amorphous SiO₂ with 4.1 OH/nm², reaction O-H* + Mo(cht)(CO)3 → O-Mo(CO)3(cht·H)* (Mo(cht)(CO)3 = tricarbonyl(cycloheptatriene)molybdenum) at a full inhibitor layer of butylphosphonic acid (bound by BuPO3H2 + OH* → PC4H10O3* + H2O; 3.4 per nm²), 1.45 nm² supercell
functional: ωB97M-V//r2SCAN+rVV10
remark: not checked against measurements; an unconfirmed saddle; one patch of a glass that a learned potential made; the slab has a lower form
ΔE‡ relative to the separated reactants: 2.28 eV
activation barrier from the adsorbed state: 3.10 eV
shift of the transition-state energy by the inhibitor, inhibited less uninhibited surface, each at its best site: 2.25 eV